Simulation summary

* zinc blende BeSe (#216): r2SCAN longitudinal sound speed in the polycrystalline material 6.057 km s⁻¹, polycrystalline transverse sound velocity 3.648 km s⁻¹, elastic Debye temperature θD 464.8 K